DFT-PBEsol run on Ag2 Ca1 S1 Se3 Si1 (Cm) finished: electron effective mass m* = 0.17 m0
DFT (LDA) run on Ga4 S4 Se1 Te1 (Imm2) finished: electron effective mass m* = 0.38 m0
SOGGA11 run on scandium indium gold oxide (ScIn₂AuO₆) (P-1) finished: electron effective mass m* = 1.12 m0
mBJ run on zinc aluminum tin nitride (ZnAl₂SnN₄) (I-4) finished: electron effective mass m* = 0.28 m0
DFT-r2SCAN run on Cu2 Ge1 S1 Se2 (Cmc2₁) finished: electron effective mass m* = 0.07 m0
DFT-PBEsol run on sodium strontium phosphide (NaSrP) (P4/nmm) finished: electron effective mass m* = 0.09 m0
DFT-r2SCAN run on F6 Mg1 Si1 (Fm-3m) finished: electron effective mass m* = 0.58 m0
DFT-HSE06 run on barium tin sulfide (Ba₃SnS₄) (Pmm2) finished: electron effective mass m* = 0.57 m0